Formula; Space group; Functional; Electron effective mass [m0]
rubidium thallium potassium hydride (Rb2TlKH4); No. 65; r2SCAN; 0.54